First-principles data

According to r2SCAN, MnBiLi2S4 in P2/m has a volume magnetization μ_0M of 0.31 T and a spin polarization P at the Fermi energy of 96 %.
According to r2SCAN+U, MnNi3Na6Sb2O12 in P2 has a volume magnetization μ_0M of 0.13 T.
At the r2SCAN+rVV10 level, MnBeCsSe3 in Cmcm shows a volume magnetization μ_0M of 0.31 T and a spin polarization P at the Fermi energy of 100 %.
At the r2SCAN level, Cr6W5Ti in Immm shows a volume magnetization μ_0M of 0.11 T and a spin polarization P at the Fermi energy of -34 %.
According to r2SCAN, Fe3Pt2 in I4/mmm has a volume magnetization μ_0M of 1.74 T and a spin polarization P at the Fermi energy of -53 %.
According to r2SCAN, Cr2Se3 in R-3c has a volume magnetization μ_0M of 0.70 T.
According to r2SCAN, NbCaBa2O6 in Fm-3m has a volume magnetization μ_0M of 0.076 T and a spin polarization P at the Fermi energy of -100 %.
According to r2SCAN, NbVCrMn in F-43m has a volume magnetization μ_0M of 0.15 T and a spin polarization P at the Fermi energy of -59 %.
According to r2SCAN, RuAuZn2 in P4/mmm has a volume magnetization μ_0M of 0.053 T and a spin polarization P at the Fermi energy of -24 %.
According to r2SCAN, Au2Cu4Ni3 in C2/m has a volume magnetization μ_0M of 0.068 T and a spin polarization P at the Fermi energy of -38 %.
At the r2SCAN level, Ca5Ba7 in C2/m shows a volume magnetization μ_0M of 0.014 T and a spin polarization P at the Fermi energy of 12 %.
According to r2SCAN+rVV10, BiPa3S8 in R-3m has a volume magnetization μ_0M of 0.008 T and a spin polarization P at the Fermi energy of -19 %.
According to r2SCAN, Fe11TiYC in Imm2 has a volume magnetization μ_0M of 1.64 T and a spin polarization P at the Fermi energy of 5 %.
According to r2SCAN, NbAg6F12 in R-3 has a volume magnetization μ_0M of 0.039 T and a spin polarization P at the Fermi energy of -89 %.
According to r2SCAN, Ir7Fe5 in Cmmm has a volume magnetization μ_0M of 0.16 T and a spin polarization P at the Fermi energy of 8 %.
According to r2SCAN, Ni5Cr in P-62m has a volume magnetization μ_0M of 0.99 T and a spin polarization P at the Fermi energy of -55 %.
According to r2SCAN+rVV10, UCrS4 in P2/m has a volume magnetization μ_0M of 0.35 T.
At the r2SCAN+U level, NiF3 in C2 shows a volume magnetization μ_0M of 0.087 T.
At the r2SCAN level, Ir6CoFe5 in C2/m shows a volume magnetization μ_0M of 0.032 T and a spin polarization P at the Fermi energy of 13 %.
According to r2SCAN, Pd5Fe2V in Pbam has a volume magnetization μ_0M of 0.51 T and a spin polarization P at the Fermi energy of -51 %.
At the r2SCAN+U+rVV10 level, CrIn2TlCl6 in P2_1/c shows a volume magnetization μ_0M of 0.13 T.
At the r2SCAN level, Al2ScSr3O8 in C2/c shows a volume magnetization μ_0M of 0.060 T.
According to r2SCAN, Li4PdIrO6 in C2 has a volume magnetization μ_0M of 0.11 T.
At the r2SCAN level, Co9Zr2Y in R-3m shows a volume magnetization μ_0M of 0.81 T and a spin polarization P at the Fermi energy of -51 %.